Simulation summary

## IrCoCdSi (P4mm), (110) slab, t_film = 6.0 Å
r2SCAN meta-GGA results
remark: doubtful
vacuum work function: 4.60 eV

## Pb3SeTe2 (P-3m1), (10-10) slab, t_film = 11.6 Å
DFT (PBEsol) results
surface energy per unit area: 0.45 J m⁻²